{"compound": "COTe", "space_group": "No. 160", "method": "r²SCAN+D3(BJ)", "hole eff. mass (directional harmonic avg.) [mₑ]": 1.519}
{"compound": "manganese tetraboride", "space_group": "No. 71", "system": "spins parallel", "method": "HSE12s", "electronic DOS in a window of about ±0.4 eV centered on the Fermi energy [states/eV per atom]": 0.052, "DOS spin polarization near E_F [%]": -12.01, "maximum site-projected spin moment [Bohr magnetons]": 0.875}
{"compound": "HfMg2GeO6", "space_group": "No. 146", "method": "HSE06", "unit-cell edge length a [Å]": 5.123, "cell length c [Å]": 13.81, "crystallographic density D_x [g/cm3]": 6.278, "average nearest-neighbor distance [Å]": 1.949, "shortest O–neighbor distance in the first coordination shell [Å]": 1.862, "maximum distance from O to its first-shell neighbors [Å]": 2.190}
{"compound": "cubic strontium titanium trioxide", "space_group": "No. 221", "system": "+4.5% shear strain between [001] and [110]", "method": "PBEsol", "remark": "doubtful: two programs disagree under PBEsol", "hole eff. mass (directional harmonic avg.) [mₑ]": 1.138}
{"compound": "NiCoZr2Si2", "space_group": "No. 166", "method": "RPA@r²SCAN", "enthalpy of formation [eV/atom]": -0.24}
{"compound": "Ga2Ca5P4", "space_group": "No. 64", "system": "at 8 GPa", "method": "PET-OMat-S (machine-learned potential)", "volume per atom [Å^3/atom]": 23.0}
{"compound": "InB3N2As2", "space_group": "No. 25", "method": "PET-MAD-S 1.6+D3(BJ) (machine-learned potential)", "volume per atom [Å^3/atom]": 15.3}
{"compound": "Zn7Se6Te", "space_group": "No. 160", "method": "MS2", "calculated energy gap [eV]": 0.72}